Calculated properties

Q: What does LAK on r2SCAN geometries give for an H atom (neighbours In at 1.84 Å (which has 4 O), In at 1.96 Å (5 O); nearest O at 2.62 and 2.68 Å) at an O vacancy holding two H (charge 0; as one H on metal and a hydroxyl; the missing O was bonded to 3 In; nearest metals In at 2.0 Å, In at 2.2 Å, In at 2.3 Å, Zn at 3.0 Å and In at 3.2 Å) in amorphous InGaZnO4 (remark: such values missed their lab check, which had only other elements; a learned potential made the glass; includes a lasting rearrangement of the glass)?
A: The quadrupole coupling C_Q of ²H is 0.063 MHz and the field-gradient asymmetry η is 0.17.

Q: What does binary-encounter-Bethe (BEB) theory on G0W0 levels//ωB97X-D3(BJ) give for gaseous Au(CNMe) (name: (methyl isocyanide)gold) (remark: not checked against measurements)?
A: The total electron-impact ionization cross section at 50 eV is 13.9 Å², the total electron-impact ionization cross section at 70 eV is 14.4 Å², the total electron-impact ionization cross section at 100 eV is 14.0 Å², the total electron-impact ionization cross section at 200 eV is 11.3 Å², the total electron-impact ionization cross section at 500 eV is 6.71 Å² and the total electron-impact ionization cross section at 1000 eV is 4.10 Å².

Q: What does CCSD(T)//ωB97X-D3(BJ) give for the gas-phase EI fragmentation TaF5(OH2) + e⁻ → [TaF4(OH2)]⁺ + F + 2e⁻ (remark: not checked against measurements)?
A: The thermochemical threshold energy at 0 K is 12.90 eV.

Q: What does PBE0-D4//rev-vdW-DF2 give for solid Tm(C17H29)2(BH4) (C17H29 has SMILES CC(C)(C)c1cc(C(C)(C)C)[c-](C(C)(C)C)c1) (molecular crystal, space group C2/c, 2 formula units per primitive cell) (remark: the same calculation in rev-vdW-DF2 missed its lab check on differences between like compounds)?
A: The static sublimation energy (no vibrations) is 127.7 kJ/mol, the sublimation enthalpy at 298 K (estimated as the static energy minus 2RT) is 122.7 kJ/mol and the D4 dispersion part of the static sublimation energy is 160.3 kJ/mol.

Q: What does DD-PBE0 on HSE06 geometries give for a Mo-on-In substitution paired with an Al-on-In substitution in cubic In2O3 (charge +1, spin 1, on the In site with 6 O at a mean 2.18 Å and the In site with 6 O at a mean 2.19 Å, about C1 symmetry, nucleus: O with 1 Mo at 2.01 Å, 1 Al at 2.15 Å and 2 In at 2.25 to 2.28 Å, 2.01 Å from the atom with the most spin)?
A: The isotropic ¹⁷O hyperfine coupling a is 1.16 MHz, the axial ¹⁷O hyperfine coupling b (A∥ = a + 2b) is -3.23 MHz and the net spin on the atom (in its Voronoi cell) is 0.040 electrons.

Q: What does DFT (r2SCAN) give for a Zn atom (bonded to 4 O; 2.96 Å from the defect) at an O vacancy (charge +2; the missing O was bonded to 2 In and 1 Ga; nearest metals Ga at 2.2 Å, In at 2.3 Å, In at 2.4 Å, Zn at 3.0 Å and In at 3.0 Å) in amorphous In-Ga-Zn oxide (In:Ga:Zn = 4:1:1) (remark: not checked against measurements; a learned potential made the glass; includes a lasting rearrangement of the glass; without the cell's charged background, about 0.2 eV higher per unit of positive charge; with the core hole its sign may differ)?
A: The initial-state Zn 1s binding-energy shift (relative to its element's mean in the defect-free film) is 0.33 eV and the initial-state Zn 1s binding-energy shift (relative to the same atom without the defect) is 0.05 eV.

Task: estimate the B3LYP-D4/C-PCM with 12 explicit outer waters result for Fe(C4H5NO4)(H2O)3⁺ (aq) (octahedral, sextet, ligand bound by 1 amine N and 2 carboxyl O; ligand, in any protonation state: iminodiacetate).
Answer: number of hydrogen bonds donated to the outer waters 7 and number of hydrogen bonds accepted from the outer waters 4

Q: What does BEEF-vdW on rev-vdW-DF2 geometries give for an ordered monolayer of the phosphonic acid C10H6F17O3P (R-PO(OH)2 → RPO3H* + ½ H2, R = 1H,1H,2H,2H-perfluorodecyl) on bare Pt(111) (3.75 molecules per nm², 1 per cell) (remark: this kind of calculation missed its lab check; such changes were mostly too negative)?
A: The change in work function on coating is 0.21 eV.

Q: What does BEEF-vdW on rev-vdW-DF2 geometries give for an ordered monolayer of the amine C4H11N (R-NH2 → RNH2*, R = butyl) on unpassivated (001) face of β-Mo2N (areal density 3.69 nm⁻², 2-molecule supercell) (remark: not checked against measurements; r2SCAN+rVV10's magnetism here may be an artefact)?
A: The work function of the uncoated surface is 4.06 eV.

Task: estimate the harmonic transition-state theory on rev-vdW-DF2 result for the CHNH2* fragmentation step giving NH2* + CH* on a Ti5Si3(0001) slab with an Si/Ti mixed termination (remark: this method missed its lab check on barriers; the program warned about an electronic state).
Answer: log10 of the forward rate constant in s⁻¹ (200 °C) 6.8, log10 of the forward rate constant in s⁻¹ (300 °C) 8.1, log10 of the forward rate constant in s⁻¹ (400 °C) 8.9 and log10 of the backward rate constant in s⁻¹ (300 °C, per site at unit coverages) -3.1

Task: estimate the r2SCAN+rVV10 result for a parallel-plate capacitor of wurtzite-type Al0.67Sc0.33N(0001) with both Mo(110) plates grounded (8 cation planes thick, ordered alloy with zigzag chains of the rarer cation, bcc Mo strained to fit the film, abrupt single-domain model, polarized from bottom to top, with one N moved from the film's outermost layer into the electrode at the bottom interface, one per 83 Å², neutral cell, planes counted from the interface that the polarization points away from) (remark: not checked against measurements).
Answer: out-of-plane polar cation-anion offset in cation plane 7 0.51 Å and out-of-plane polar cation-anion offset in cation plane 8 0.54 Å

Q: What does TASK on r2SCAN geometries give for tetragonal SnO2 (P42/mnm) doped with 5.7×10²⁰ cm⁻³ Br (1.04% of the O sites) (non-SOC calculation, ordered array of charge-neutral dopants, local symmetry C2v, undoped lattice constants from r2SCAN) (remark: the same calculation in HSE06 missed its lab check; another form is close in energy, and other methods may prefer it)?
A: The rise of the absorption edge (undoped host with as many electrons in rigid bands) is 0.956 eV, the optical effective mass (undoped host with as many electrons in rigid bands) is 0.358 m_e and the unscreened plasma energy (undoped host with as many electrons in rigid bands) is 1.49 eV.

Q: What does r2SCAN molecular dynamics give for one impact of a neutral 15 eV Ar atom on Mo(110) surface with θ_O = 0.5 ML in threefold hollow sites and (2×1) order (incident normally, aim point 0.1 Å from the uppermost atom, O, path passing O 1.1 Å above the top at 0.10 Å and Mo at the top at 1.65 Å, slab at 0 K, depth is distance below the host's highest atom, negative above it) (remark: one trajectory, not a mean)?
A: The distance from the projectile to its nearest atom (at 94.7 fs) is 2.95 Å, the distance from the projectile to its nearest atom (at 115.7 fs) is 3.40 Å, the distance from the projectile to its nearest atom (at 136.7 fs) is 3.84 Å and the distance from the projectile to its nearest atom (at 157.7 fs) is 4.24 Å.

Task: estimate the DFT-PBEsol result for Br migration by the interstitial mechanism in cubic BAs [F-43m] (path: the lowest for long-range travel, charge +1) (remark: an unconfirmed saddle; not checked against measurements).
Answer: migration barrier 1.15 eV, migration volume (positive if pressure raises the barrier) 0.9 Å³, slope of the migration barrier with tensile biaxial strain in the (001) plane (minimum over orientations) -117 meV/%, slope of the migration barrier with tensile biaxial strain in the (001) plane (maximum over orientations) 199 meV/%, slope of the migration barrier with tensile strain under uniaxial stress along [110] (minimum over orientations) -57 meV/% and slope of the migration barrier with tensile strain under uniaxial stress along [110] (maximum over orientations) 104 meV/%

Q: What does RPBE//rev-vdW-DF2 give for the surface reaction SiHCl3* → SiHCl2* + Cl* over PtSi(011), Si-terminated, axes b < a < c, with a preadsorbed Si density of 15.8 per nm² (surface cell area 1.58 nm²) (remark: the surface itself rearranges; the layer rearranges into a lower form than its reference; the layer rearranges into a higher form than its reference, and a lower one may exist; the search may have missed a lower arrangement of the layer; the saddle is mainly another motion than the bond's breaking)?
A: The reverse activation barrier from the separately adsorbed products is 1.87 eV.

Q: What does hybrid DFT (HSE06) give for tetragonal (P42/nmc) Hf0.5Zr0.5O2 with S on 1.56% of the anion sites (stress-free, one quasi-random Hf16Zr16O63S cell) (remark: not checked against measurements; the tetragonal cell is distorted, and is tetragonal only on average)?
A: The calculated band gap (counting any defect levels) is 4.93 eV.

Task: estimate the DD-PBE0 on HSE06 geometries result for a vanadium-on-Si substitution paired with a B-on-C substitution in 4H-SiC (4H polytype, charge -1, spin 1/2, on the quasi-cubic site of C and the quasi-cubic site of Si, about Cs symmetry, nucleus: Si with 4 C at 1.86 to 1.89 Å, 3.11 Å from the atom with the most spin, mean of 2 alike) (remark: a mean over unlike nuclei or directions; sensitive to the k-mesh).
Answer: net spin on the atom (in its Voronoi cell) 0.009 electrons

Q: What does HISS give for Si on Al's site in α-Al2O3 [R-3c] (net spin 1 μB at charge -2 and 0 μB at charge -3)?
A: The mass-weighted displacement ΔQ between the charge states (-2/-3) is 5.41 amu^½ Å and the largest displacement of an atom between the charge states (-2/-3) is 0.79 Å.

Task: estimate the HSE06 on r2SCAN geometries result for an O atom (bonded to 1 In, 1 Ga and 1 Zn at 1.96 to 2.06 Å) in amorphous In-Ga-Zn-O (In:Ga:Zn = 1:1:2) (quenched structure 8, no defects) (remark: such values missed their lab check; a learned potential made the glass).
Answer: quadrupole coupling C_Q of ¹⁷O -3.90 MHz

Q: What does r2SCAN ΔSCF on r2SCAN+rVV10 geometries give for an O atom (in C8H10O2Ru; bonded to C) of the adsorbed product of the step Ru(dmbd)(CO)3 → Ru(dmbd)(CO)2* + CO (dmbd = 2,3-dimethylbutadiene) on hydroxylated monoclinic HfO2(-111), with 2.3 terminal OH and 2.3 bridging OH per nm² (coverage 0.76 per nm²) (remark: not checked against measurements; the product may have lower forms)?
A: The core-level O 1s binding-energy shift (relative to O bonded to C in gaseous Ru(dmbd)(CO)3) is -1.00 eV, the initial-state part of the O 1s shift (relative to O bonded to C in gaseous Ru(dmbd)(CO)3) is -0.10 eV and the final-state (screening) part of the O 1s shift (relative to O bonded to C in gaseous Ru(dmbd)(CO)3) is -0.90 eV.

Q: What does HSE06 on r2SCAN geometries give for an O atom (bonded to 3 In; to 4 In without the defect; 3.74 Å from the defect) at interstitial H (charge -1; as a hydroxyl; nearest metals Zn at 2.3 Å, In at 2.5 Å, Zn at 2.5 Å, In at 2.7 Å and In at 3.0 Å) in amorphous In-Ga-Zn-O (In:Ga:Zn = 3:1:1) (remark: such values missed their lab check; a learned potential made the glass; metals trap two of the electrons, and in HSE06 such forms are almost never as stable as charge +1)?
A: The quadrupole coupling C_Q of ¹⁷O is 4.62 MHz.

Task: estimate the hybrid DFT (HSE06) result for a vacancy on the O sublattice paired with a Ge-on-Y substitution in cubic Y2O3 (lowest-energy configuration for each charge state) (remark: not checked against measurements).
Answer: lowest principal value of the elastic dipole (positive if it expands the crystal) (charge +1, Fermi level at the valence band top) -9.4 eV, middle principal value of the elastic dipole (positive if it expands the crystal) (charge +1, Fermi level at the valence band top) -5.1 eV and highest principal value of the elastic dipole (positive if it expands the crystal) (charge +1, Fermi level at the valence band top) -2.6 eV

Q: What does r2SCAN on HSE06 geometries give for F on O's site next to Ga on Sn's site in rutile SnO2 [P42/mnm] (charge +1, spin 1/2, about Cs symmetry, nucleus: Sn with 6 O at 2.02 to 2.21 Å, 2.21 Å from the atom with the most spin) (remark: the isotropic part lacks core polarization)?
A: The isotropic ¹¹⁹Sn hyperfine coupling a is 121 MHz and the axial ¹¹⁹Sn hyperfine coupling b (A∥ = a + 2b) is 5.85 MHz.

Task: estimate the LAK on r2SCAN geometries result for an O atom (bonded to 1 In, 2 Ga and 1 Zn; 3.72 Å from the defect) at interstitial H (charge -1; as a hydroxyl; nearest metals Zn at 2.5 Å, Ga at 2.5 Å, Zn at 2.5 Å, Ga at 2.7 Å and Zn at 3.0 Å) in amorphous In-Ga-Zn-O (In:Ga:Zn = 1:3:6) (remark: such values missed their lab check; a learned potential made the glass; metals trap two of the electrons, and in HSE06 such forms are almost never as stable as charge +1; includes a lasting rearrangement of the glass; the sign means little, as η is near 1).
Answer: quadrupole coupling C_Q of ¹⁷O 3.34 MHz